Calculated properties

## Ge, H_i-Sn_Ge complex, at the measured lattice, charge -1, C3v symmetry
HSE06 hybrid DFT results
remark: the cell may be too small
bond length H-Ge (at the defect, 64-site cell, one k-point): 1.653 Å